DFT results

orthorhombic rhodium monoboride (space group Pnma, no. 62) was studied in r2SCAN, where its fraction of incident sunlight absorbed by an opaque specimen equals 43 %, its visible light transmittance of a 10 nm film equals 15 %, its hyperbolic spectral bandwidth Δ(ħω) equals 0.00 eV and its interband ε_2 averaged over 800–2500 nm equals 24.